With HISS, we obtain for Co$_3$NiF$_4$Br$_4$ (Cm) a net magnetization of 0.92 Bohr magnetons per atom. With PBEsol+SOC, we obtain for diiron silicide (P$\bar{3}$m1) (+0.75% shear strain between [0001] and [11-20]) a net magnetization of 0.67 Bohr magnetons per atom. Calculations on Y$_2$LuFeO (P4/mmm) (at 15 GPa) with DFT (PBEsol) yield a net magnetization of 0.34 Bohr magnetons per atom. Calculations on B2 MnPd (Pm-3m) with TM (remark: not the ground state) yield a net magnetization of 2.21 Bohr magnetons per atom. In experiments on unstrained MnNiO3 (R-3), the saturation moment per atom is 0.088 μB (298 K, room temperature, not ground state). With r²SCAN+rVV10, we obtain for ilmenite-type MnNiO$_3$ (-3% biaxial strain in the (0001) plane) a net magnetization of 0.20 Bohr magnetons per atom. Calculations on LiCo$_2$Si (Fm$\bar{3}$m) (on the lattice of MnCo2Si) with SCAN yield a net magnetization of 0.00 Bohr magnetons per atom. Calculations on FeIn (P4/mmm) with AM05 yield a net magnetization of 1.02 Bohr magnetons per atom. With PBEsol+SOC, we obtain for Hf$_2$MnFeRu$_4$ (I4/mmm) a net magnetization of 0.90 Bohr magnetons per atom. Calculations on monoclinic wolframite-type copper(II) tungstate (P2/c) with vdW-DF-cx (remark: not the ground state; doubtful: the run may have ended in a false, metastable or unconverged electronic or spin state) yield a net magnetization of 0.00 Bohr magnetons per atom. Calculations on YCuMnGe$_2$ (I$\bar{4}$m2) (+1.5% uniaxial strain along [110], other dimensions held) with r²SCAN+rVV10 yield a net magnetization of 0.74 Bohr magnetons per atom. Calculations on Mg$_2$YCo$_2$ (I4/mmm) with hybrid DFT (HSE06) yield a net magnetization of 0.64 Bohr magnetons per atom. Calculations on InMnGaF$_6$ (P312) with PBEsol0 yield a net magnetization of 0.56 Bohr magnetons per atom. Calculations on Hf2RuTiO8 (Cmmm) (on the lattice of Hf2ZrTiO8) with DFT (PBEsol) yield a net magnetization of 0.17 Bohr magnetons per atom. With revTPSS, we obtain for Na$_3$CrH$_6$ (R$\bar{3}$) a net magnetization of 0.30 Bohr magnetons per atom. With HISS, we obtain for La$_5$YMo$_2$O$_{12}$ (P1) (remark: not the ground state) a net magnetization of 0.30 Bohr magnetons per atom. With PBEsol+U, we obtain for NiYScSiO$_6$ (R3) a net magnetization of 0.20 Bohr magnetons per atom.